Simulation summary

Co₂Mn₅ (C2/c) was studied in r²SCAN, where its V/N equals 10.2 Å3/atom.
Within SevenNet-0 (machine-learned potential), Ca₂CuPd₂ (Fdd2) is found to have a V/N of 21.3 Å3/atom.